Calculated properties

## MoSTe/PtTe2 bilayer
HSE06 with r2SCAN's spin-orbit shift results
calculated bandgap of PtTe2: 0.646 eV
calculated bandgap of MoSTe: 1.49 eV

## Cmc21 SrBi2Ta2O9(100) on F-43m GaAs(100)
r2SCAN+rVV10 results
minimum distance across the interface d_min: 1.89 angstrom
interface dipole: 0.266 eV